Computed values

r2SCAN+SOC gives Zn2CaSrAs3 (C2/m) a spin-orbit-induced spin splitting in the valence band of 0.00 meV, a valence-band spin-splitting coefficient α of 0.00 eV Å, a conduction band spin-splitting energy of 0.00 meV and a conduction-band spin-splitting constant α of 0.00 eV Å.

r2SCAN+SOC gives InTl2Na3O6 (C2/m) a spin-orbit-induced spin splitting in the valence band of 0.00 meV, a valence-band spin-splitting coefficient α of 0.00 eV Å, a conduction band spin-splitting energy of 0.00 meV and a conduction-band spin-splitting constant α of 0.00 eV Å.

r2SCAN+SOC gives PdLaCsO3 (C2/m) a spin-orbit-induced spin splitting in the valence band of 0.00 meV, a valence-band spin-splitting coefficient α of 0.00 eV Å, a conduction band spin-splitting energy of 0.00 meV and a conduction-band spin-splitting constant α of 0.00 eV Å.

r2SCAN+SOC predicts that TaLiSeS (P6_3mc) has a spin-orbit-induced spin splitting in the valence band of 0.00 meV and a conduction band spin-splitting energy of 44 meV.

r2SCAN+SOC gives SrSiH6 (R-3m) a spin-orbit-induced spin splitting in the valence band of 0.00 meV, a valence-band spin-splitting coefficient α of 0.00 eV Å, a conduction band spin-splitting energy of 0.00 meV and a conduction-band spin-splitting constant α of 0.00 eV Å.

r2SCAN+SOC gives RhBr3 (rhodium(III) bromide) (P-31c) a spin-orbit-induced spin splitting in the valence band of 0.00 meV, a valence-band spin-splitting coefficient α of 0.00 eV Å, a conduction band spin-splitting energy of 0.00 meV and a conduction-band spin-splitting constant α of 0.00 eV Å.

r2SCAN+SOC predicts that LuRbGeSe3 (P2_1/m) has a spin-orbit-induced spin splitting in the valence band of 0.00 meV, a valence-band spin-splitting coefficient α of 0.00 eV Å, a conduction band spin-splitting energy of 0.00 meV and a conduction-band spin-splitting constant α of 0.00 eV Å.

r2SCAN+SOC gives Na2TlYBr6 (R3) a spin-orbit-induced spin splitting in the valence band of 10 meV, a valence-band spin-splitting coefficient α of 0.09 eV Å, a conduction band spin-splitting energy of 160 meV and a conduction-band spin-splitting constant α of 0.64 eV Å.

r2SCAN+SOC gives HfHgSe2 (R-3m) a spin-orbit-induced spin splitting in the valence band of 0.00 meV, a valence-band spin-splitting coefficient α of 0.00 eV Å, a conduction band spin-splitting energy of 0.00 meV and a conduction-band spin-splitting constant α of 0.00 eV Å.

r2SCAN+SOC gives SrTiF6 (strontium hexafluorotitanate) (R-3) a spin-orbit-induced spin splitting in the valence band of 0.00 meV, a valence-band spin-splitting coefficient α of 0.00 eV Å, a conduction band spin-splitting energy of 0.00 meV and a conduction-band spin-splitting constant α of 0.00 eV Å.

r2SCAN+SOC gives Na3H2I (Immm) a spin-orbit-induced spin splitting in the valence band of 0.00 meV, a valence-band spin-splitting coefficient α of 0.00 eV Å, a conduction band spin-splitting energy of 0.00 meV and a conduction-band spin-splitting constant α of 0.00 eV Å.

r2SCAN+SOC gives NbS8P2 (Cmce) a spin-orbit-induced spin splitting in the valence band of 0.00 meV, a valence-band spin-splitting coefficient α of 0.00 eV Å, a conduction band spin-splitting energy of 0.00 meV and a conduction-band spin-splitting constant α of 0.00 eV Å.

r2SCAN+SOC predicts that Mg4Te3Se (R3m) has a spin-orbit-induced spin splitting in the valence band of 0.00 meV and a conduction band spin-splitting energy of 0.00 meV.

r2SCAN+SOC predicts that Ba5Ta2O10 (Cmc21) has a spin-orbit-induced spin splitting in the valence band of 4 meV, a conduction band spin-splitting energy of 0.00 meV and a conduction-band spin-splitting constant α of 0.08 eV Å.

r2SCAN+SOC gives SnTl2Cs2Br6 (C2/m) a spin-orbit-induced spin splitting in the valence band of 0.00 meV, a valence-band spin-splitting coefficient α of 0.00 eV Å, a conduction band spin-splitting energy of 0.00 meV and a conduction-band spin-splitting constant α of 0.00 eV Å.

r2SCAN+SOC predicts that AlCa3P3 (P2_1/c) has a spin-orbit-induced spin splitting in the valence band of 0.00 meV, a valence-band spin-splitting coefficient α of 0.00 eV Å, a conduction band spin-splitting energy of 0.00 meV and a conduction-band spin-splitting constant α of 0.00 eV Å.

r2SCAN+SOC gives C14H20Br2O2 (P21/c) a spin-orbit-induced spin splitting in the valence band of 0.00 meV, a valence-band spin-splitting coefficient α of 0.00 eV Å, a conduction band spin-splitting energy of 0.00 meV and a conduction-band spin-splitting constant α of 0.00 eV Å.

r2SCAN+SOC predicts that Ce2N2S (P-3m1) has a spin-orbit-induced spin splitting in the valence band of 0.00 meV, a valence-band spin-splitting coefficient α of 0.00 eV Å, a conduction band spin-splitting energy of 0.00 meV and a conduction-band spin-splitting constant α of 0.00 eV Å.

r2SCAN+SOC gives C14H10BrNS (P-1) a spin-orbit-induced spin splitting in the valence band of 0.00 meV, a valence-band spin-splitting coefficient α of 0.00 eV Å, a conduction band spin-splitting energy of 0.00 meV and a conduction-band spin-splitting constant α of 0.00 eV Å.

r2SCAN+SOC gives BaZnF4 (I41/a) a spin-orbit-induced spin splitting in the valence band of 0.00 meV, a valence-band spin-splitting coefficient α of 0.00 eV Å, a conduction band spin-splitting energy of 0.00 meV and a conduction-band spin-splitting constant α of 0.00 eV Å.

r2SCAN+SOC predicts that C12H8N6O2S2 (P-1) has a spin-orbit-induced spin splitting in the valence band of 0.00 meV, a valence-band spin-splitting coefficient α of 0.00 eV Å, a conduction band spin-splitting energy of 0.00 meV and a conduction-band spin-splitting constant α of 0.00 eV Å.

r2SCAN+SOC predicts that AgReO4 (I41/a) has a spin-orbit-induced spin splitting in the valence band of 0.00 meV, a valence-band spin-splitting coefficient α of 0.00 eV Å, a conduction band spin-splitting energy of 0.00 meV and a conduction-band spin-splitting constant α of 0.00 eV Å.

r2SCAN+SOC predicts that C8H8BiCl3N4 (P-1) has a spin-orbit-induced spin splitting in the valence band of 0.00 meV, a valence-band spin-splitting coefficient α of 0.00 eV Å, a conduction band spin-splitting energy of 0.00 meV and a conduction-band spin-splitting constant α of 0.00 eV Å.

r2SCAN+SOC predicts that TcCs3H8 (I-42m) has a spin-orbit-induced spin splitting in the valence band of 0.00 meV and a conduction band spin-splitting energy of 0.00 meV.